First-principles data

According to HSE06+D3(BJ), C6N6Te3 in P2_1/m (remark: doubtful) has a calculated minimum vertical band gap of 0.854 eV.